First-principles data

diamond cubic Si [Fd-3m], interstitial Cu, neutral, 1 unpaired electron
functional: DFT (r2SCAN)
remark: sensitive to a small gap between the defect's levels
stretching force constant between Cu and Si (the 4 nearest Si): 3.2 eV/Å²
stretching force constant between Cu and Si (the 5th to 10th nearest Si): 0.7 eV/Å²

a-InGaZnO (In:Ga:Zn = 5:1:6), O atom (bonded to 1 In and 2 Zn at 1.94 to 2.15 Å), non-defective cell, melt-quench realization 7
functional: HSE06 on r2SCAN geometries
remark: such values missed their lab check; a learned potential made the glass
quadrupole coupling C_Q of ¹⁷O: -3.54 MHz

HfO2 [Pca21], Ti on Hf's site next to interstitial H, charge -2, C1 symmetry, local vibrational mode: the highest of 3
functional: HSE06 at r2SCAN's lattice
harmonic wavenumber: 1576 cm-1

amorphous ZrO2 network, reaction Zr-O + H2S → Zr-SH + H-O of one molecule with one Zr-O bond, at one 2.23 Å bond picked for a low transition state, with the attacked Zr bonded to 6 O, and the leaving O to 4 Zr at angles of 96°, 100° and 121° to the bond, at the transition state
functional: r2SCAN+rVV10
remark: a learned potential made the glass; other bonds change too; the attacked bond doesn't fully break
imaginary wavenumber with the rest of the glass held still: 370 cm-1
distance from the attacked Zr to the leaving O: 2.42 Å
distance from the attacked Zr to the molecule's S: 2.86 Å
distance from the molecule's S to the transferred H: 1.49 Å
distance from the leaving O to the transferred H: 1.50 Å

amorphous indium-gallium oxide (1:5 In:Ga), O atom (bonded to 2 In and 2 Ga at 1.88 to 2.32 Å), non-defective cell, melt-quench realization 8
functional: HSE06 on r2SCAN geometries
remark: such values missed their lab check; a learned potential made the glass
quadrupole coupling C_Q of ¹⁷O: 1.88 MHz

Nb2N [P-31m], Mg migration by the vacancy mechanism, on Nb's site, paired with a vacancy of Nb
functional: DFT (r2SCAN)
Bader charge of Mg (in the lowest state): 1.60 e
magnetic moment of Mg (in the lowest state): 0 μB
relaxation volume (in the lowest state): -4.4 Å³
shortest Mg-N distance (in the lowest state): 2.18 Å

initially unpassivated iridium (100) surface with sulfur adsorbed to an areal density of 0.9 atoms/nm², 1.18 nm² surface cell
functional: r2SCAN+rVV10
remark: from a provisional projection
mean S-Ir ICOHP (added S bonded to 4 Ir): -2.69 eV
mean S-Ir bond order ICOBI (added S bonded to 4 Ir): 0.42

otherwise H-terminated Ge(110), reaction SbCl3(g) → SbCl2* + Cl* (dissociative adsorption) at two bonded surface atoms (bare Ge and bare Ge), 1.36 nm² surface cell
functional: r2SCAN+rVV10
remark: not checked against measurements
adsorption energy before reaction (negative if bound): -0.57 eV
reaction energy (from the separated reactants to the product): -2.04 eV